{"compound": "BaLu2Zr", "space_group": "P-6m2, No. 187", "method": "PBEsol", "V/N [A^3/atom]": 30.2}
{"compound": "Ge2Si", "space_group": "Imm2, No. 44", "method": "PBE", "V/N [A^3/atom]": 22.5}
{"compound": "Sr2NbSnO6", "space_group": "P4/m", "method": "MACE-MPA-0 (machine-learned potential)", "V/N [A^3/atom]": 13.8}
{"compound": "PtIrSi", "space_group": "F-43m", "method": "PBE", "V/N [A^3/atom]": 15.3}